{"compound": "solid Al3(C5Me5)3H6", "system": "molecular crystal, space group Pna21, 4 formula units per primitive cell", "method": "rev-vdW-DF2", "average Al-C bond distance [Å]": 2.280, "shortest intermolecular d(H···H) [Å]": 2.11, "smallest intermolecular C–H separation [Å]": 2.69, "shortest intermolecular d(C···C) [Å]": 3.48}